Computed values

TiBe2 (Fd-3m) / DFT (r2SCAN) / magnetic moment per atom: 0.42 μB/atom
K$_2$NbBr$_4$F$_2$ (C2/m) / r2SCAN+rVV10 / max. atomic moment: 0.41 μ_B / spontaneous magnetization: 0.00 T / ferromagnetic stabilization energy relative to the lowest competing magnetic order: -6 meV per magnetic atom